Simulation summary

r2SCAN+D3(BJ) predicts that C16H24Br4CuN2 (C2) (on the lattice of C16H24Cl4CuN2) has a maximum atom-resolved spin moment of 0.489 μ_B.
DFT (PBEsol) predicts that tetragonal Cr3Pt4Cu (No. 123) (remark: not the ground state; doubtful: a reported test of magnetic order or of stability may not show what is said of it) has a maximum atom-resolved spin moment of 0.688 μ_B.
SOGGA predicts that hexagonal V2MoSe6 (No. 187) has a maximum atom-resolved spin moment of 0.819 μ_B.
r2SCAN meta-GGA predicts that rhombohedral NaRuO3 (No. 167) (remark: not the ground state; doubtful) has a maximum atom-resolved spin moment of 1.366 μ_B.